Computed values

r2SCAN+rVV10 run on Si(111), with one H on each top Si atom, etch step (*Si)3Si• + CH3F(g) → (*Si)3SiF + CH3(g) (the dangling bond taking F from CH3F), 1.15 nm² cell (remark: its k-points omit Γ, so the gap may be too wide) finished: lowest unoccupied eigenvalue of the reacted slab, referenced to the vacuum level, with no gas-phase products present = -3.83 eV